First-principles data

## InAl2GaAs2Sb2 (Pm), -0.75% biaxial strain in the (010) plane
r2SCAN+D4 results
calculated bandgap energy: 0.4 eV

## Pd5Sn7 (I4mm), -1.5% uniaxial strain along [100]
r2SCAN meta-GGA results
calculated bandgap energy: 0.0 eV

## MgZn₃S₃Te (P3m1)
PET-MAD-S 1.6 (machine-learned potential) results
minimum optical phonon frequency ω_min at the Γ point (imaginary modes negative): 42.26 1/cm

## Cd2Zn2SeTe3 (R3m)
PET-OMAD-S (machine-learned potential) results
minimum optical phonon frequency ω_min at the Γ point (imaginary modes negative): 27.70 1/cm
κl,avg (300 K): 4.951 W/m-K
300 K lattice thermal conductivity (LTC) transverse to the c axis: 5.458 W/m-K
mean phonon thermal conductivity κph at 300 K, excluding phonon-isotope scattering: 5.055 W/m-K